compound	symmetry	method	result
K2PuBr5	Pnma	r²SCAN+U	site moments (Pu) 4.83 μB
CoCr(PO4)2	#11	DFT-HSE06	theoretical least direct gap 2.38 eV
Mg2HfTiN4	#10	r²SCAN shifted to the HSE06 gap	refractive index at long wavelengths 2.83; electronic permittivity 8.02; refractive index at 589 nm 3.15; birefringence at long wavelengths 0.319; birefringence at 589 nm 0.450; onset of direct absorption at 1 per μm 2.49 eV
BaGeSiS4	P21/m	r²SCAN+rVV10	mean Bader charge (Ba) 1.53 e; mean Bader charge (Ge) 0.86 e; mean Bader charge (Si) 2.71 e; mean Bader charge (S) -1.27 e
HfCuGe	#194	DFT-r2SCAN	volume 15.8 Å³ per atom
yttrium tritelluride	#63	r²SCAN+rVV10	interband ε2 (0.5 eV) 27; interband ε2 (0.75 eV) 32; interband ε2 (1 eV) 13; interband ε2 (1.25 eV) 6.4; interband ε2 (1.5 eV) 3.9; interband ε2 (2 eV) 2.2
Zr4Fe2Al5	#10	DFT-r2SCAN	theoretical band gap 0.00 eV
Tl2VCl5	#123	r²SCAN+U+rVV10	distance to the next valence band of its spin 0.00 eV